Computed values

## Ta4OsBeSi2 in I4/mcm
GGA-PBEsol results
elastic shear modulus: 123 GPa
Young's modulus (Y): 314 GPa

## orthorhombic VCdO$_{3}$ in #63
r²SCAN+U results
calculated E$_{g}$^dir: 2.05 eV

## LaIn14As in P4/mmm
r²SCAN+rVV10 results
theoretical density: 7.29 g cm⁻³
cohesion energy: 2.98 eV per atom
density of states at the Fermi level: 0.39 per eV per atom

## Sr2RuC18H18Br6 in P-3
r²SCAN+rVV10 results
cell volume per atom: 12.1 Å^3/atom

## tetragonal BiIn$_{2}$Li$_{2}$Sb in #129
r²SCAN+rVV10 results
formation enthalpy: -0.24 eV per atom

## orthorhombic Tc$_{4}$YSi$_{2}$ in #65, spin-orbit: if heavy
r²SCAN results
α²F-weighted log-average phonon energy from r2SCAN, including any correction for SOC: 20.5 meV
defect-free London length λ$_{L}$ calculated with r2SCAN, including the spin-orbit correction if any: 65 nm
clean-limit coherence length (r2SCAN, with any SOC correction): 35 nm
spread of the SC gap Δ(k) over the FS (r2SCAN, incl. any SOC correction): 49 %
λ⟨ω²⟩ (r2SCAN, with any SOC correction): 484 meV²
thermodynamic critical field H$_{c}$ at 0 K: 111 mT

## rhombohedral In$_{6}$Cu$_{3}$TlGeTeSe$_{12}$ in #146
an optimally tuned hybrid (PBE-based) results
tuned short-range exact-exchange admixture: 25.8 %
Wannier function spread (tuning orbital): 0.99 Å²

## monoclinic AlGeO$_{2}$N in #9
r²SCAN results
K$_{0}$: 207 GPa

## orthorhombic CrSi$_{2}$O$_{5}$ in #62
r²SCAN results
elastic shear modulus: 19 GPa
Young's modulus (Y): 38 GPa

## rhombohedral ZnCd$_{4}$Te$_{5}$ in #160, (11-26) surface plane
r²SCAN+rVV10 results
surface formation energy: 0.51 J m⁻²

## monoclinic NiSi$_{5}$P$_{4}$ in #4
Meep, on r²SCAN with the gap of HSE06 results
wire-grid PER at 365 nm: 41.2 dB
TM transmittance of the wire-grid polarizer at 365 nm: 61 %

## trigonal Nb$_{2}$NaKSe$_{4}$ in #164
HSE results
calculated energy band gap: 1.12 eV

## MgNi4Cd2Sn in P4/mmm
GGA-PBEsol results
K$_{0}$: 132 GPa

## hexagonal ScLuO$_{3}$ in #185
r²SCAN results
κ$_{L}$ along the highest-κ direction at room temperature (r2SCAN, BTE): 9.50 W/(m·K)

## rhombohedral Zr$_{3}$Li$_{2}$N$_{4}$ in #166, (0001) surface plane
r²SCAN results
electron work function: 2.44 eV

## In4GaPb5 in P4/mmm
GGA-PBEsol results
theoretical density: 9.59 g cm⁻³
E$_{compound}$ − E$_{competing}$ phases: 16 meV atom⁻¹
density of states at the Fermi level: 0.51 per eV per atom

## hexagonal YN in #194, temperature: 300
Boltzmann equation in PET-MAD, on a structure that the potential relaxed and DFT didn't results
average κ$_{L}$ at room temperature (MLIP, BTE): 9.66 W/(m·K)
phonon thermal conductivity in the direction of highest conductivity at room temperature from Boltzmann transport calculations with an ML potential: 11.85 W/(m·K)
lowest directional lattice thermal conductivity at room temperature from the Boltzmann transport equation with a machine-learning interatomic potential: 8.56 W/(m·K)
max/min LTC anisotropy at room temperature (MLIP-BTE): 1.38
direction-averaged LTC in the isotopically pure limit at room temperature (MLP-based phonon BTE): 9.66 W/(m·K)
mean ratio of phonon linewidth to phonon frequency at room temperature from the Boltzmann equation with MLIP force constants: 3.04 %

## cubic Co$_{3}$FeLu$_{2}$ in #212, (210) surface plane
r²SCAN results
surface formation energy: 1.90 J m⁻²

## wurtzite SiC, carriers: electrons, per-atom: 0.1
r²SCAN results
T$_{c}$ at 0.1 e/atom electron doping (r2SCAN): 8.8 K
superconducting T$_{c}$ from an anisotropic r2SCAN calculation with 0.1 extra electrons/atom: 9.4 K
r2SCAN electron-phonon coupling constant λ at a doping of 0.1 electrons per atom: 0.56
α²F-weighted log-average phonon energy from r2SCAN with 0.1 excess electrons per atom: 44.9 meV
experiment: SiC (phase not stated): superconducting temperature 1.5 K (Al-doped)

## monoclinic SnZnCu$_{2}$Te$_{2}$Se$_{2}$ in #5, (11-1) surface plane
r²SCAN+rVV10 results
surface formation energy: 0.54 J m⁻²

## orthorhombic Al$_{4}$InAs$_{5}$ in #20, (501) surface plane
r²SCAN+rVV10 results
surface formation energy: 0.91 J m⁻²

## tetragonal IrTa$_{2}$B$_{2}$ in #127, (301) surface plane
r²SCAN results
electron work function: 4.52 eV

## Sc5Pt2Au3Sn3Sb2 in Imm2, temperature: 300, bands: hse06, carriers: holes, doping: 19
r²SCAN's bands fitted to HSE06's (with spin-orbit coupling) results
band gap used in the calculation (HSE06 with spin-orbit coupling): 0.37 eV

## orthorhombic Be$_{2}$GeN$_{2}$ in #36
r²SCAN results
cell volume per atom: 10.6 Å^3/atom